First-principles data

| compound | system | method | result |
|---|---|---|---|
| first transition state for cleavage of the Si–Ge bond in the SiGe cluster model Si(OH)3-Ge(GeH3)3 by HF2⁻ in aqueous solution | 3 further explicit waters, etchant at 1 mol/L, associative path; at this point: Si-F forms | B3LYP-D4/C-PCM | internuclear distance of the scissile Si–Ge bond to the leaving group 2.379 Å; abs(ν_imag) 163 cm^-1; Si···F distance for the bond being formed 2.307 Å; angle between the incoming and leaving groups at the reaction center 79 deg |
| intermediate in the aqueous oxidation of the Si-Ge bond of SiH3-GeH3 (a cluster model of SiGe) by H2O2 with HF | 3 further explicit waters, etchant at 1 mol/L, its parts already together, multistep oxidation; at this point: adduct | B3LYP-D4/C-PCM | internuclear distance of the scissile Si–Ge bond to the leaving group 2.515 Å; d(Si–O) of the new bond 1.934 Å; entering group–reaction centre–leaving group bond angle 174 deg |
| TS2 of the OH⁻-mediated Si-Ge bond cleavage with N(CH3)4⁺ in water for the SiGe model cluster SiH(GeH3)(OH)-GeH3 | 3 further explicit waters, etchant at 1 mol/L, its parts already together, associative path; at this point: Si-Ge breaks | B3LYP-D4/C-PCM | internuclear distance of the scissile Si–Ge bond to the leaving group 3.044 Å; abs(ν_imag) 49 cm^-1 |
| the transition state in the aqueous oxidation of the Si-Ge bond of Si(GeH3)3-GeH3 (a cluster model of SiGe) by H2O2 with HCl | 3 further explicit waters, etchant at 1 mol/L, its parts already together, one-step oxidation; at this point: Si-O forms, Ge-O forms, Si-Ge breaks, O-O breaks and 2 H transfers | B3LYP-D4/C-PCM | internuclear distance of the scissile Si–Ge bond to the leaving group 2.514 Å; abs(ν_imag) 578 cm^-1; Si···O distance for the bond being formed 2.354 Å; angle between the incoming and leaving groups at the reaction center 63 deg |